Calculated properties

antipolar ZrO2, orthorhombic, SG 61 (Pbca) (clamped to the polar phase's (101) plane at 0% biaxial strain, in its own lowest orientation) was studied in r2SCAN+rVV10, where its Bader charge of Zr (average) equals 2.69 e and its Bader charge of O (average) equals -1.35 e.